Calculated properties

Crystal	Space group	System	Theory	Quadrupole coupling eQVzz/h of ¹⁴N [MHz]	Net spin on the atom (in its Voronoi cell) [electrons]
wurtzite AlN	P6₃mc	lithium-for-aluminum substitution neighboring an oxygen-for-nitrogen substitution, charge 0, spin 1/2, about Cs symmetry, nucleus: N with 3 Al at 1.89 Å and 1 Li at 2.35 Å, with the most spin	r2SCAN on HSE06 geometries	4.90	0.667